Calculated properties

Calculations on La$_2$MnTaN$_5$ (space group Cmc2$_1$) with DFT (r2SCAN) yield an electrons per atom (filled shells, La 5d) of 1.4, a band centre from the Fermi level (filled shells, La 5d) of -3.96 eV, an electrons per atom (filled shells, La 4f) of 0.2, a band centre from the Fermi level (filled shells, La 4f) of -3.07 eV, an electrons per atom (filled shells, Mn 3d) of 5.1 and a band centre from the Fermi level (filled shells, Mn 3d) of -4.20 eV.

Calculations on Sr$_2$InGaS$_5$ (space group Cmc2$_1$) with DFT (r2SCAN) yield a distance to the next valence band of 0.00 eV.

Calculations on Mn$_2$FeAl (space group P4mm) with DFT (r2SCAN) yield a nearest neighbours (Fe–Al) of 2.61 Å, a nearest neighbours (Mn–Al) of 2.63 Å and a nearest neighbours (Mn–Fe) of 2.67 Å.

Calculations on GaAlF$_4$ (space group C2/m) with r²SCAN + SOC yield a r2SCAN gap with the coupling of 3.95 eV.

With hybrid DFT (HSE06), we obtain for La$_2$Cu$_2$O$_5$ (space group Pbam) a sizes of the largest moments within atomic spheres (Cu) of 0.68 μB.

With r²SCAN+U, we obtain for Rb$_4$LiPu$_3$O$_{12}$ (space group I4/m) a mean Bader basin volume (Rb) of 22.6 Å³, a mean Bader basin volume (Li) of 4.3 Å³, a mean Bader basin volume (Pu) of 13.5 Å³ and a mean Bader basin volume (O) of 15.2 Å³.

Calculations on BaSrMgAs2 (space group Cmc21) with r²SCAN+rVV10 shifted to the HSE06 gap yield a refractive index at long wavelengths of 2.79, an electronic permittivity of 7.79, a refractive index at 589 nm of 3.33, a birefringence at long wavelengths of 0.018, a birefringence at 589 nm of 0.080 and an onset of direct absorption at 1 per μm of 1.82 eV.

With DFT (r2SCAN), we obtain for Sc2AgAl (space group P4/mmm) an interband ε2 (0.5 eV) of 26, an interband ε2 (0.75 eV) of 28, an interband ε2 (1 eV) of 29, an interband ε2 (1.25 eV) of 25, an interband ε2 (1.5 eV) of 26 and an interband ε2 (2 eV) of 17.

With DFT (r2SCAN), we obtain for EuCuAs (space group P6$_3$/mmc) a volume of 21 Å³/atom.

With DFT (r2SCAN), we obtain for Hf3TaGa2 (space group Fmm2) a formation energy of -0.4 eV/atom.

Calculations on ScMnRh$_6$ (space group P4/mmm) with DFT (r2SCAN) yield a states at the Fermi level of 0.81 per eV per atom.

Calculations on C$_8$H$_8$B$_2$F$_4$ (space group P2$_1$/c) with hybrid DFT (HSE06) yield a computed band gap of 3.9 eV.